DFT results

* BiCuOS (C2221): r2SCAN meta-GGA electron mass (along c) 0.23 m_e, electron mass (along a) 0.23 m_e, electron mass (along b) 4.7 m_e
* NaRbSe$_{3}$ (Cmc2$_{1}$): r2SCAN+rVV10 hole mass (along a) 1.3 m_e, hole mass (along c) 2.9 m_e, hole mass (along b) 17 m_e
* GdRb$_{3}$Si$_{2}$O$_{7}$ (P6$_{3}$/mmc): r2SCAN meta-GGA hole mass (in the ab plane) 2.0 m_e
* Ga$_{3}$Cu$_{8}$Sc (P3m1): r2SCAN meta-GGA colour CIELAB (L*) 88, colour CIELAB (a*) -3, colour CIELAB (b*) 6, colour CIELAB (C*) 6
* Sr2Pt4Zn3In (P-4m2): r2SCAN meta-GGA permittivity at 633 nm (ε1) -9.5, permittivity at 633 nm (ε2) 16
* Ga$_{5}$MoHf$_{2}$ (I4/mmm): r2SCAN meta-GGA mean Bader basin volume (Hf) 14.3 Å³, mean Bader basin volume (Mo) 18.5 Å³, mean Bader basin volume (Ga) 17.1 Å³
* Zn$_{2}$Pd$_{4}$Ca (Fmmm): r2SCAN meta-GGA energy of formation -0.55 eV per atom
* Zr$_{2}$ScAs (Cmcm): r2SCAN meta-GGA log moment slope with log volume 2.62, hydrostatic bulk modulus 97.9 GPa
* ZrVO4 (I41md): r2SCAN+U nearest neighbours (V–O) 1.89 Å, nearest neighbours (Zr–O) 2.06 Å
* Na2PbBr4 (Cmmm): r2SCAN+rVV10 electrons per atom (filled shells, Pb 6s) 2.0, band centre from the valence band top (filled shells, Pb 6s) -6.33 eV, electrons per atom (filled shells, Pb 6p) 1.4, electrons per atom (filled shells, Br 4p) 5.5, band centre from the valence band top (filled shells, Br 4p) -1.75 eV
* Sn$_{2}$RhMgSr (P4/nmm): r2SCAN meta-GGA plasma frequency 4.26 eV, rms Fermi velocity 6.42 ×10⁵ m/s, resistivity times mean free path 17.7 ×10⁻¹⁶ Ω m², lowest plasma frequency 3.32 eV, highest plasma frequency 4.67 eV, resistivity times mean free path along best axis 14.9 ×10⁻¹⁶ Ω m²
* RhAgO$_{3}$ (Pmma): r2SCAN meta-GGA states at the Fermi level per eV per atom of its element (Ag 4d) 0.34, states at the Fermi level per eV per atom of its element (Rh 4d) 1.11, states at the Fermi level per eV per atom of its element (O 2p) 0.43
* Na4La3CeSe8 (R-3m): r2SCAN+rVV10 mean Bader basin volume (Na) 9.9 Å³, mean Bader basin volume (La) 21.9 Å³, mean Bader basin volume (Ce) 21.3 Å³, mean Bader basin volume (Se) 39.9 Å³
* RhMnCa$_{2}$O$_{6}$ (C2/m): r2SCAN+U nearest neighbours (Mn–O) 1.90 Å, nearest neighbours (Rh–O) 1.98 Å, nearest neighbours (Ca–O) 2.27 Å
* TlLiSiF$_{6}$ (P312): r2SCAN meta-GGA hole mass (in the ab plane) 2.1 m_e, hole mass (along c) 0.87 m_e
* Bi$_{3}$Y$_{5}$ (Pnma): r2SCAN+rVV10 bulk modulus 63 GPa
* Zr6PdBi2 (P-62m): r2SCAN meta-GGA volume 22.8 Å³ per atom
* K2ZnGeF6 (R-3): r2SCAN shifted to the HSE06 gap onset of direct absorption at 1 per μm 5.52 eV, calculated onset above band gap 0.67 eV, onset of direct absorption at 10 per μm 5.53 eV, direct absorption at 589 nm 0.00 per μm, efficiency of an ideal solar cell 0.5 μm thick by direct absorption 0.0 %
* VCaSb$_{2}$O$_{8}$ (Cmmm): r2SCAN+U sizes of spin moments (with spin-orbit coupling, V) 0.80 μB
* Ga$_{2}$CuY (Cmmm): r2SCAN meta-GGA elastic constant (C11) 188 GPa, elastic constant (C12) 68.4 GPa, elastic constant (C13) 39.8 GPa, elastic constant (C22) 158 GPa, elastic constant (C23) 82.1 GPa, elastic constant (C33) 138 GPa
* Er₈CoGa₃ (P6₃mc, hexagonal): r2SCAN meta-GGA states at the Fermi level per eV per atom of its element (Er 5d) 0.049, states at the Fermi level per eV per atom of its element (Co 3d) 0.038, states at the Fermi level per eV per atom of its element (Ga 4s) 0.002, states at the Fermi level per eV per atom of its element (Ga 4p) 0.024
* MoV$_{2}$ (Fmmm): r2SCAN meta-GGA resistivity times mean free path along worst axis 5.85 ×10⁻¹⁶ Ω m²
* Fr2Te (Fm-3m): r2SCAN+rVV10 mean electron mass 0.28 electron masses
* InPd$_{4}$La$_{2}$Sb$_{3}$ (P$\bar{4}$m2): r2SCAN meta-GGA mean interband ε2 from 800 to 2500 nm 25